First-principles data

According to TASK on r²SCAN geometries, Mo-substituted SnO$_{2}$ (P42/mnm, 2.08% of the Sn sublattice, dopant concentration 5.7×10²⁰ cm⁻³) (regularly spaced neutral dopants, constrained to the pristine r2SCAN cell, no SO coupling) (remark: not checked against measurements) has a mean energy of the lowest minority-spin Mo d level in the conduction band (above the valence band edge) of 4.61 eV, a bottom of the lowest minority-spin Mo d level in the conduction band (above the valence band edge) of 4.44 eV, a top of the lowest minority-spin Mo d level in the conduction band (above the valence band edge) of 4.70 eV, a filling of the lowest minority-spin Mo d level in the conduction band of 0.0 % and a share on Mo of the lowest minority-spin Mo d level in the conduction band of 74 %.